Crystal; System; Functional; Remark; Result
one P atom on free-standing monolayer H-phase WS2 with the closest cross-face pair of S vacancies; -; rev-vdW-DF2 on r2SCAN+rVV10 geometries; "r2SCAN+rVV10 missed the one such barrier measured; bonds of the sheet break open; only between two bound sites, not for getting free; leaving the opening costs more; partly strain, at r2SCAN+rVV10's lattice constant"; barrier to pass through the sheet from where it lands 2.49 eV
B diffusion along the coherent interface of Rh(111) with Ru(0001); 1:1 lattice match, 0° rotation, strains of -0.6% and -0.6% in Ru; r²SCAN; "this method missed its lab check; an idealized interface"; segregation energy from its most stable site in bulk Rh (negative if bound) -0.07 eV